Simulation summary

the gas-phase dissociation InMe2Ph → InMe2 + Ph by PBE0-D3(BJ)//ωB97X-D3(BJ) (remark: not checked against measurements) -> bond strength (BDE, 0 K) 3.05 eV
otherwise bare Si(001)-(2×1), reaction Cl* + H* → HCl(g) (recombinative desorption) at neighbouring atoms of two dimers in one row (Si-Cl and Sn-H), 2.36 nm² cell by HSE06-D3(BJ)//r2SCAN+rVV10 (remark: not checked against measurements; a state with two lone dangling bonds may have a lower, spin-polarized form) -> reaction energy ΔEr to the isolated products 1.83 eV, ΔE_rxn (adsorbed products, before desorption) 1.75 eV, energy needed to release the adsorbed product into the gas phase 0.09 eV
EtCOOH adsorbed on bare CoSi2(111), ending in a Si-Co-Si trilayer, coverage 0.91 per nm², reacted: split into C3H5O (on Co and Si) and OH (on Si), 1 C-O bond opened by r2SCAN+rVV10 (remark: not checked against measurements; other products may be lower) -> E_ads for reactive adsorption from the gas phase (negative if exothermic) -1.96 eV
sublimation 1/3 Zn3(C6H12NO)3(Me)3(s) → ZnC7H15NO(g) (C6H12NO has SMILES CC([O-])=NC(C)(C)C), molecular crystal, space group P-1, 2 formula units per primitive cell by r2SCAN+rVV10//rev-vdW-DF2 (remark: the same calculation in rev-vdW-DF2 missed its lab check on differences between like compounds) -> static sublimation energy without vibrational contributions 129.3 kJ/mol, estimated sublimation enthalpy ΔH_sub at 298 K (static ΔE_sub − 2RT) 124.4 kJ/mol